Computed values

## rock-salt HfN
rev-vdW-DF2 results
near-Fermi-level density of states (DOS, window half-width ≈ 0.4 eV): 0.298 states/eV per atom

## TiFe in Pm-3m, neutral Fe vacancy, 32-atom cell
WC results
near-Fermi-level density of states (DOS, window half-width ≈ 0.4 eV): 0.449 states/eV per atom

## BaN2 (barium nitride) in C2/c, monoclinic, Zr-on-Ba substitution (Zr_Ba), Zr doping level: 12.5%
DFT-PBEsol results
near-Fermi-level density of states (DOS, window half-width ≈ 0.4 eV): 0.508 states/eV per atom

## Al4HfZrC5 (aluminum hafnium zirconium carbide) in R3m, rhombohedral, neutral Hf-on-Al antisite (Hf_Al) (site 1 of 4), 33 atoms/cell
DFT (LDA) results
near-Fermi-level density of states (DOS, window half-width ≈ 0.4 eV): 0.141 states/eV per atom